A C atom (in C12H15HfO; bonded to H, 2 C and Hf; one of 8 alike) of the adsorbed product of the step O-Hf(MeCp)2(OMe)* + H2O → O-Hf(MeCp)2(OH)* + MeOH (earlier: Hf(MeCp)2Me(OMe) binds at O-H and loses Me as CH4) on OH-terminated m-HfO$_2$($\bar{1}$11) (terminal OH: 2.3 nm⁻², bridging OH: 2.3 nm⁻²) (adsorbed at a surface density of 0.76 × 10¹⁴ per cm²) was studied in PBEsol ΔSCF on r2SCAN+rVV10 geometries (remark: not checked against measurements; the product may have lower forms), where its core-level C 1s binding-energy shift (relative to C bonded to H, 2 C and Hf in gaseous Hf(MeCp)2Me(OMe), 1.42, 1.42 and 2.50 Å from its heavy neighbours) equals -0.11 eV.

Within B2GP-PLYP-D3(BJ)//ωB97X-D3(BJ), gaseous IrH(PF3)4 (name: hydridotetrakis(trifluorophosphine)iridium) (remark: not checked against measurements) is found to have an IP_vert of 9.61 eV, an adiabatic ionization potential of 8.36 eV, an AEA of 0.81 eV and a vertical electron detachment energy of the anion of 3.83 eV.

Within r2SCAN+rVV10, a lone Mn atom on a free-standing graphene membrane with a divacancy, 4 of its perimeter carbon atoms being replaced by N (relaxed adsorbed position, 70 atoms per periodic cell of the sheet) is found to have a WF, atom side of 4.08 eV.

dissociation of surface-bound cyclo[CH$_2$CH$_2$CH$_2$CHCH] into cyclo[CH$_2$CH$_2$CHCHCH]* and H* on Al$_3$Ti(110) terminated by Al was studied in rev-vdW-DF2 (remark: not checked against measurements), where its ΔE of reaction with adsorbates at infinite separation equals 0.22 eV.

Within ωB97M-V/SMD//B3LYP-D4, H$_3$O⁺-assisted hydrolytic Si–C bond rupture in aqueous medium (Si(OH)$_3$-CH$_2$SiH$_3$ cluster for SiC or SiCO) (1 further explicit water, etchant at 1 mol/L, dissociative path) (remark: this method missed its lab check; with so few waters the separated reactants lie too high, so the etchant seems too reactive) is found to have a ΔE‡_elec(gas) contribution to ΔG‡ (25 °C) of 4.5 kJ/mol, a continuum solvation contribution to the Gibbs energy of activation at 25 °C of 95.9 kJ/mol, a ZPE contribution to ΔG‡ at 25 °C of 5.6 kJ/mol, a thermal enthalpy contribution to the Gibbs free energy of activation at 25 °C of -1.5 kJ/mol and an entropy term (-TΔS) of the free energy barrier at 25 °C of 47.5 kJ/mol.

Within RPBE on rescaled r2SCAN geometries, a free-standing 0.94 nm diameter [111] nanowire of W [Im-3m] (12 atoms per repeat) (remark: this method missed its lab check on elements' work functions) is found to have a work function Φ of 4.30 eV.

Within HSE06 on r2SCAN+rVV10 geometries, a Pca2_1 ZrO$_2$ (001) slab in vacuum (2 cation layers) (spontaneous polarization along c, positive termination takes up 1 OH⁻ and negative termination 1 H⁺, both per 27 Å²) (remark: not checked against measurements; it may have no barrier to the lower form; sensitive to the arrangement of H; only metastable) is found to have an electron potential energy in vacuum outside the positive polar surface minus that outside the negative one of 0.27 eV.

Within RPBE//rev-vdW-DF2, the formation of CH$_2$C* and an adsorbed hydrogen atom from CH$_3$C* on silicon-terminated C49-type TiSi$_2$(021) (Miller indices for a < c < b) (remark: not checked against measurements) is found to have a ΔE of reaction with adsorbates at infinite separation of 0.46 eV.

substitutional P at the Al site of the Σ5 (310)[001] symmetric tilt grain boundary in CsCl-type RhAl (one impurity atom per 0.84 nm²) was studied in r²SCAN (remark: not checked against measurements; the solute relaxes over 1 Å off that site), where its energy change on moving the solute from a substitutional site in bulk RhAl to the most stable segregation site equals -1.66 eV.

perovskite SrTiO3 with 1 Ba for Sr in 4 formula units ((110) film clamped to the lattice of SrRuO3, space group Pm, pseudocubic axes a ≤ b, single domain at 0 K and fixed strain) was studied in r2SCAN+rVV10 with PBEsol's Born charges and ε∞ (remark: this method missed its lab check; functionals disagree over twofold along one direction; functionals give different space groups; for one orientation of the dopants; the cell is polar, so this may be a frozen ferroelectric's response; omits the quantum motion that keeps real SrTiO3 non-polar), where its smallest eigenvalue of the static dielectric tensor equals 111, its middle eigenvalue of the static dielectric tensor equals 180 and its static dielectric constant κ along the highest-permittivity principal axis equals 620.

Within DFT-LDA, P21/c HfO$_2$ with 3.12% of the cations replaced by Gd and 3.12% by Nb (no applied stress, one SQS realization with cell contents Hf$_{30}$GdNbO$_{64}$) (remark: not checked against measurements) is found to have an average high-frequency dielectric constant ε$_∞$ of 5.04.

Within PBE0-D3(BJ)//ωB97X-D3(BJ), the Sn(NH$_2$) + Cl⁺ + 2e⁻ channel in the electron ionization of gas-phase SnCl(NH$_2$) (remark: not checked against measurements) is found to have an E$_{th}$ (thermochemical, 0 K) of 17.06 eV.